Computed values

tetragonal Ag4Se (silver selenide) (I4/m) was studied in r2SCAN+rVV10, where its volume per atom equals 17.9 Å³ per atom. tetragonal intermetallic Ti5Mn4 (I4/mmm) was studied in DFT (r2SCAN), where its volume per atom equals 14.7 Å³ per atom. Ce2CrN3 (Immm) was studied in DFT (r2SCAN), where its volume per atom equals 13.6 Å³ per atom. Within DFT (r2SCAN), orthorhombic Fe2Co2B (iron cobalt boride) (Amm2) is found to have a volume per atom of 10.1 Å³ per atom. monoclinic Na2ZrO3 (sodium zirconium oxide) (C2/c) was studied in hybrid DFT (HSE06), where its volume per atom equals 12.5 Å³ per atom. monoclinic Ga3TiO6 (gallium titanium oxide) (C2/m) was studied in r2SCAN+U, where its volume per atom equals 12.5 Å³ per atom. Within DFT (r2SCAN), tetragonal intermetallic Ti2W8Fe5 (P42/mnm) is found to have a volume per atom of 14.5 Å³ per atom. triclinic Ga2TiO4Se (P1) was studied in r2SCAN+U+rVV10, where its volume per atom equals 13.7 Å³ per atom.